Calculated properties

Compound & System & Theory & Remark & NQCC C_Q for ¹⁷O [MHz] \\
\hline
amorphous InGaZnO$_{4}$ quenched at 3 K/ps & O atom (bonded to 3 In and 1 Ga; to 2 In and 1 Ga without the defect; 2.46 Å from the defect) at an O vacancy holding one H (charge -1; as H on metal; the missing O was bonded to 2 In and 1 Ga; nearest metals Ga at 1.5 Å, In at 1.8 Å, In at 2.3 Å, Zn at 3.1 Å and Zn at 3.2 Å) & HSE06 on r²SCAN geometries & such values missed their lab check; a learned potential made the glass; it may ionize in a larger cell; metals trap two of the electrons, and in HSE06 such forms are almost never as stable as charge +1 & 3.91 \\